{"compound": "the reaction N2* → 2 N* on Mo(110) precovered with 10.7 F per nm²", "system": "1.12 nm² cell", "method": "RPBE//rev-vdW-DF2", "remark": "the layer has a lower arrangement that the search missed; the layer rearranges into a higher form than its reference, and a lower one may exist", "TS energy shift, covered minus clean surface, gas-referenced [eV]": 0.79}
{"compound": "the gas-phase addition MoO2F2 + SiH4 → MoO(SiH3)(OH)F2", "method": "PW6B95-D3(BJ)//ωB97X-D3(BJ)", "remark": "not checked against measurements", "heat of reaction ΔH at 298 K [kJ/mol]": 42.2}
{"compound": "H/Si0.5Ge0.5(100)-(2×1) with 1 H on every dimer atom", "system": "reaction Si-H* + ZnEt2 → Si-ZnEt* + C2H6 (ligand exchange on a hydrogen-ended surface), 1.22 nm² cell", "method": "r2SCAN+rVV10", "remark": "one random arrangement of the alloy", "d(Zn-Si) of the new bond, product [Å]": 2.33}
{"compound": "5-cation-layer rutile (P42/mnm) SnO2(100) slab in vacuum", "system": "bare", "method": "PBEsol on r2SCAN+rVV10 geometries", "remark": "not checked against measurements", "γ_surf (mean of both faces) [J/m²]": 1.27, "total energy minus that of the bulk rutile (P42/mnm) phase [meV per cation]": 481.7, "absolute value of the vacuum-level discontinuity across the film [eV]": 0.00}
{"compound": "In-Ga-Zn oxide (amorphous, 2:1:2 metal atomic ratio)", "system": "Zn atom (with a share of the trapped electrons; neighbours O at 1.98 and 2.07 Å; nearest metal Zn at 2.41 Å; 2.55 Å from the defect) at an O vacancy holding one H (charge -1; as H on metal; the missing O was bonded to 2 In and 2 Zn; nearest metals In at 2.2 Å, In at 2.2 Å, Zn at 2.5 Å, Zn at 2.9 Å and Zn at 3.0 Å)", "method": "LAK on r2SCAN geometries", "remark": "such values missed their lab check; a learned potential made the glass; it may ionize in a larger cell; metals trap two of the electrons, and in HSE06 such forms are almost never as stable as charge +1; includes a lasting rearrangement of the glass", "⁶⁷Zn NQCC (C_Q) [MHz]": 36.2, "electric-field-gradient (EFG) asymmetry η": 0.52}
{"compound": "2,4-dimethyl-1,3-pentadiene adsorbed on hydroxylated α-Al2O3(0001), with 15.3 bridging OH per nm²", "system": "coverage 0.73 per nm², intact", "method": "r2SCAN+rVV10", "remark": "not checked against measurements", "Ead (negative values indicate attraction to the surface) [eV]": -0.76}
{"compound": "(10-14) surface of NiCl2", "system": "ligand transfer Cl* + CF3COOH → CF3COO* + HCl, which hands CF3COO to a top Ni atom (originally bonded to 5 Cl), 1.44 nm² cell", "method": "ωB97M-V//r2SCAN+rVV10", "remark": "r2SCAN+rVV10 missed its lab check on barriers; a lower path may exist", "reaction barrier with respect to the adsorbed reactant [eV]": 0.97, "transition state energy with respect to the separated reactants [eV]": 0.04, "reverse barrier from the adsorbed products [eV]": 0.10, "effective activation energy Ea,eff (largest uphill climb from any state to a later one, desorption included) [eV]": 1.43}
{"compound": "a-InGaZnO4 (low density, 5.24 g/cc)", "system": "O atom (bonded to 3 Ga; 3.68 Å from the defect) at an O vacancy (charge +2; the missing O was bonded to 1 Ga and 3 Zn; nearest metals Zn at 1.8 Å, Ga at 2.0 Å, Zn at 2.8 Å, Zn at 2.8 Å and In at 3.5 Å)", "method": "r²SCAN", "remark": "not checked against measurements; a learned potential made the glass; includes a lasting rearrangement of the glass; without the cell's charged background, about 0.2 eV higher per unit of positive charge; with the core hole its sign may differ", "O 1s binding energy shift in the initial-state approximation, relative to the O mean in the pristine film [eV]": 0.25, "initial-state O 1s core-level shift (CLS) from the same atom's binding energy in the pristine structure [eV]": -0.09}
{"compound": "homogeneous gas reaction in which SiH2Cl2 and AlI3 swap ligands to yield SiHCl2I and AlHI2", "method": "PW6B95-D3(BJ)//ωB97X-D3(BJ)", "remark": "not checked against measurements; the saddle lies below the separated products", "ΔH‡(298 K) relative to separated reactants on the singlet surface [kJ/mol]": 63.0}
{"compound": "gas-phase EI fragmentation pathway SnCl2(OH2) + e⁻ → [SnCl2]⁺ + H2O + 2e⁻", "method": "B2GP-PLYP-D3(BJ)//ωB97X-D3(BJ)", "remark": "not checked against measurements", "thermochemical reaction threshold ΔE(0 K) [eV]": 10.59}
{"compound": "clean (110) surface of tungsten", "system": "dichlorodimethylsilane adsorbed, 1.13 nm² cell", "method": "transition-state theory on rev-vdW-DF2//r2SCAN+rVV10", "remark": "this method missed its lab check on desorption", "Arrhenius parameter Ea of molecular desorption at 250 °C [eV]": 0.58, "decadic logarithm of the molecular desorption rate constant in s⁻¹ at 150 °C": 9.3, "decadic logarithm of the molecular desorption rate constant in s⁻¹ at 250 °C": 10.7, "decadic logarithm of the molecular desorption rate constant in s⁻¹ at 350 °C": 11.6, "decadic logarithm of the molecular desorption rate constant in s⁻¹ at 450 °C": 12.2}
{"compound": "0.25 ML O(hcp)/Ru(0001)-(2×2)", "system": "Ti atom (bonded to 4 N, and to O of the surface) of intact adsorbed Ti(NMe2)4, coverage 0.99 per nm²", "method": "r2SCAN on r2SCAN+rVV10 geometries", "atoms-in-molecules (AIM) charge on Ti in the ground state [e]": 2.07, "Bader charge on Ti in the core-hole state, including the charge of the hole [e]": 1.72, "ΔN_Bader of the adsorbate (core-hole state minus ground state, overestimates charge transfer)": 1.03}
{"compound": "wurtzite GaN co-doped with Ca (4.17% of cation sites) and Ta (2.08% of cation sites)", "system": "stress-free, one quasi-random Ga45Ca2TaN48 cell", "method": "r2SCAN+rVV10", "remark": "not checked against measurements", "thickness-extensional coupling factor squared, k_t² [%]": 2.1}
{"compound": "CH2-bridged OSG (SiCOH) with CH2 at 25% of the bridging sites (modeled as Si32C16O48H32)", "system": "reaction Si-C + NH3 → Si-NH2 + H-C of one molecule with one Si-C bond, at one 1.88 Å bond picked for a low transition state, with the attacked Si bonded to 1 O and 3 C, and the leaving C to 2 H and 2 Si at angles of 103°, 112° and 120° to the bond", "method": "r2SCAN+rVV10", "remark": "the glass is a bond-switching model", "ZPE correction to the energy of the reactant complex (relative to the isolated molecule and pristine glass) [eV]": 0.14, "zero-point vibrational energy (ZPVE) correction to the saddle-point energy relative to the free molecule and the gas-free glass [eV]": 0.03, "zero-point contribution to the energy of reaction (referenced to the isolated molecule and pristine glass) [eV]": 0.08}
{"compound": "tricarbonyl(1,3-cyclohexadiene)ruthenium adsorbed on bare θ-TaN(0001), ending in Ta", "system": "coverage 1.12 per nm², intact", "method": "r2SCAN+rVV10", "remark": "the surface is metastable, as it has a lower form", "sum of the net atomic Bader charges over the adsorbate [e]": -4.28, "change in surface work function due to the adsorbate [eV]": -1.29}
{"compound": "clean p(2×2)-reconstructed Si(100) surface with asymmetric (buckled) dimers after uptake of 8.5 Br atoms/nm²", "system": "removal of one surface atom as SiBr3(g), 1.18 nm² cell", "method": "HSE06//r2SCAN+rVV10", "remark": "not checked against measurements; a rebuilt layer, which a real surface needn't reach; an upper bound", "ΔE_rem (minimum over sites found, any ligands supplied by the surface) [eV]": 1.71}
{"compound": "ferroelectric orthorhombic hafnium oxide", "system": "indium on the hafnium site (In_Hf)", "method": "r2SCAN with HSE06 band edges + a polaron self-interaction correction", "remark": "a charge may not be stable; this method missed its lab check on levels", "ZPL (e⁻ capture at q = 0) [eV]": 5.26, "structural relaxation energy after a defect of charge 0 captures an electron [eV]": 1.10, "mean phonon energy of the q → q − 1 electron-capture transition with q = 0 [meV]": 50, "Huang–Rhys factor S (lower bound, electron capture, q = 0)": 21.9, "classical activation energy for non-radiative electron capture by a centre of charge 0 [eV]": 3.94, "PL band width W(300 K) for electron capture by the 0 state [eV]": 0.64}
{"compound": "P-doped m-Hf0.5Zr0.5O2 (space group P21/c), 12.5% P and 3.12% charge-compensating vacancies on the cation sites", "system": "stress-free, one quasi-random Zr14Hf13P4O64 cell", "method": "GGA-PBEsol", "remark": "not checked against measurements", "average high-frequency dielectric constant ε∞": 4.84}
{"compound": "short-circuited Mo(110)/wurtzite Al0.67Sc0.33N(0001)/Mo(110) capacitor", "system": "10 cation planes thick, ordered alloy with zigzag chains of the rarer cation, bcc Mo strained to fit the film, abrupt single-domain model, at the interface that the polarization points toward", "method": "r2SCAN+rVV10", "remark": "not checked against measurements", "number of contacts per unit area between film Sc and electrode Mo atoms [per nm²]": 15.7, "minimum Sc(film)–Mo(electrode) interatomic distance d_min [Å]": 2.80, "average Sc(film)–Mo(electrode) bond length [Å]": 3.44}
{"compound": "sinoite (disilicon dinitride oxide)", "system": "defect pair of a vacant nitrogen site and antisite oxygen on the nitrogen sublattice (Va_N–O_N), charge 0, atom: Si with 1 O at 1.66 Å, 1 N at 1.80 Å and 2 Si at 2.30 to 2.47 Å, 1.1 Å from the defect", "method": "HSE06 ΔSCF on r2SCAN geometries", "remark": "such values missed their lab check; the frozen core may make Si's shifts 10 to 20% too large", "Si 2p core-electron binding energy shift (ΔCEBE) relative to the pristine lattice [eV]": -0.87}
{"compound": "ZnO (zinc oxide)", "system": "lithium interstitial (Li_i), charge +1", "method": "GGA-PBEsol", "distance from Li to each of its 4th through 6th closest O neighbors [Å]": 2.59, "radial spring constant between lithium and the 4th to 6th closest oxygen atoms [eV/Å²]": -0.8}
{"compound": "gaseous MgF(OH)", "system": "name: fluoro(hydroxo)magnesium", "method": "binary-encounter-Bethe (BEB) theory on Hartree-Fock orbitals with an ωB97M-V threshold", "remark": "not checked against measurements", "total electron-impact ionization cross section Q_ion(100 eV) [Å²]": 5.26, "total electron-impact ionization cross section Q_ion(200 eV) [Å²]": 4.49, "total electron-impact ionization cross section Q_ion(500 eV) [Å²]": 2.81, "total electron-impact ionization cross section Q_ion(1000 eV) [Å²]": 1.75}
{"compound": "an interstitial O2 molecule in amorphous In-Ga-Zn oxide (In:Ga:Zn = 10:1:1)", "system": "charge -2, as a peroxide ion, with O bonded to In at 2.21 Å, In at 2.24 Å, In at 2.57 Å, and O bonded to Ga at 2.02 Å, In at 2.43 Å, In at 2.53 Å", "method": "r²SCAN", "remark": "a learned potential made the glass", "d(O–O) [Å]": 1.487, "highest harmonic LVM wavenumber of the defect in a rigid host [cm-1]": 896, "average Bader charge of those O atoms [e]": -0.73}
{"compound": "silanol-terminated SiO2 (α-cristobalite, (101) face) with 4.9 single ≡Si–OH sites per nm²", "system": "C atom (in C7H12HfNO2; bonded to H, 2 C and Hf; one of 5 alike) of the adsorbed product of the step O-Hf(C5H5)(NMe2)2* + H2O2 → O-Hf(C5H5)(NMe2)(OOH)* + HNMe2 (earlier: HfCp(NMe2)3 binds at O-H and loses NMe2 as HNMe2), coverage 0.61 per nm²", "method": "r2SCAN ΔSCF on r2SCAN+rVV10 geometries", "remark": "not checked against measurements; the product may have lower forms", "BE(C 1s) − BE(C 1s of C bonded to H, 2 C and Hf in gaseous HfCp(NMe2)3) [eV]": 0.07, "initial-state part of the C 1s shift (relative to C bonded to H, 2 C and Hf in gaseous HfCp(NMe2)3) [eV]": 0.57, "final-state (screening) part of the C 1s shift (relative to C bonded to H, 2 C and Hf in gaseous HfCp(NMe2)3) [eV]": -0.50}